β-Si3N4(0001) functionalized with NH2 at 6.0/nm² and NH at 6.0/nm², band of the N-H stretch of weakly hydrogen-bonded NH bonded to two Si (one mode per cell) at the reacting site after the step N-H* + Si(nPr)Cl3 → N-Si(nPr)Cl2* + HCl, computational cell 1.5 nm² in area
functional: r²SCAN+rVV10
remark: such values missed their lab check in r2SCAN+rVV10; the product may have lower forms; rough for a hydrogen-bonded group
Morse-corrected vibrational frequency: 3298 1/cm

hydroxylated (0001) surface of α-Al2O3 at a bridging OH coverage of 15.3 nm⁻², band of the O-H stretch of hydrogen-bonded OH bonded to two Al (the higher in wavenumber of 2 such; one mode per cell) at the reacting site after the step O-H* + SiMe3(NMe2) → O-SiMe3* + HNMe2, computational cell 1.4 nm² in area
functional: r²SCAN+rVV10
remark: such values missed their lab check in r2SCAN+rVV10; the product may have lower forms; rough for a hydrogen-bonded group
Morse-corrected vibrational frequency: 3572 1/cm